When a F interstitial defect complexed with Sc at the Si position in 4H-silicon carbide (polytype: 4H, site: Si (k), charge: -1, electron spin: 1/2, defect point group: ~C1) is calculated with PBEsol on HSE06 geometries (remark: this charge is never the stable one), the net spin on all the C atoms is 0.81 electrons, the net spin on all the F atoms is 0.02 electrons, the net spin on all the Sc atoms is 0.10 electrons and the net spin on all the Si atoms is 0.07 electrons.